Calculated properties

When rhombohedral AuCoRh2Mg4 (space group R-3m, rhombohedral) is calculated with DFT (PBEsol), the net magnetic moment μ is 0.1 Bohr magnetons per atom.
When CrFe3 (space group Pm-3n) is calculated with LAK, the net magnetic moment μ is 2.5 Bohr magnetons per atom.
We ran LDA+SOC on trigonal CuCo (space group P-3m1, trigonal) (at p = 15 GPa) and found that its net magnetic moment μ is 0.7 Bohr magnetons per atom.
When tetragonal Pd2RhFe (space group P4/mmm, tetragonal) (parallel spins) is calculated with SCAN+rVV10, the net magnetic moment μ is 1.2 Bohr magnetons per atom.
We ran LDA (VWN) on orthorhombic HoSCl (space group Pmmn, orthorhombic) (at p = 8 GPa) and found that its net magnetic moment μ is 1.3 Bohr magnetons per atom.
When tetragonal CuNpPO (space group P4/nmm, tetragonal) (ε_[001] = +1.6%, uniaxial) is calculated with r2SCAN meta-GGA, the net magnetic moment μ is 0.8 Bohr magnetons per atom.
When rhombohedral VHfCSi (space group R3m, rhombohedral) is calculated with DFT (PBEsol), the net magnetic moment μ is 0.1 Bohr magnetons per atom.
We ran HSE06 hybrid DFT on cubic AlFeNbMg (space group F-43m, cubic) (lattice fixed to that of MgNbRuAl) and found that its net magnetic moment μ is 0.0 Bohr magnetons per atom.
When La2FeCoO6 (space group R-3) is calculated with r2SCAN meta-GGA, the net magnetic moment μ is 0.5 Bohr magnetons per atom.
We ran DFT (PBEsol) on trigonal RuK2F6 (space group P-3m1, trigonal) and found that its net magnetic moment μ is 0.2 Bohr magnetons per atom.
We ran DFT (PBEsol) on trigonal FeOsSrO6 (space group P-31m, trigonal) (remark: not the ground state) and found that its net magnetic moment μ is 0.3 Bohr magnetons per atom.
When cubic AlFe2Hf (space group Fm-3m, cubic) (ε_[110] = -2%, uniaxial) is calculated with DFT (PBEsol), the net magnetic moment μ is 0.2 Bohr magnetons per atom.
We ran HSE06 hybrid DFT on trigonal Mo3VSe5Te3 (space group P3m1, trigonal) and found that its net magnetic moment μ is 0.1 Bohr magnetons per atom.
When cubic Pt2FeGe (space group Fm-3m, cubic) is calculated with r2SCAN meta-GGA, the net magnetic moment μ is 0.9 Bohr magnetons per atom.
When trigonal Al2Fe7 (space group P-3m1, trigonal) is calculated with optB88-vdW+SOC, the net magnetic moment μ is 1.5 Bohr magnetons per atom.
We ran PBEsol+SOC on cubic SnIrCoMg (space group F-43m, cubic) (biaxially strained by +1.5% in the (110) plane) and found that its net magnetic moment μ is 0.1 Bohr magnetons per atom.